First-principles data

Task: estimate the PBEsol+U+V (U and V by linear response) result for α-Sr$_{2}$VO$_{4}$ in I4/mmm (element: V).
Answer: maximum local magnetic moment (PBEsol+U+V) 0.79 Bohr magnetons

Task: estimate the PBEsol+U+V (U and V by linear response) result for FeBrCl in Cmc2$_{1}$ (element: Fe).
Answer: maximum local magnetic moment (PBEsol+U+V) 3.62 Bohr magnetons

Task: estimate the PBEsol+U+V (U and V by linear response) result for popovite (Cu$_{5}$O$_{2}$(AsO$_{4}$)$_{2}$) (element: Cu).
Answer: maximum local magnetic moment (PBEsol+U+V) 0.72 Bohr magnetons

Task: estimate the PBEsol+U+V (U and V by linear response) result for CaLaFeTaO$_{6}$ in Pc (element: Fe).
Answer: maximum local magnetic moment (PBEsol+U+V) 3.43 Bohr magnetons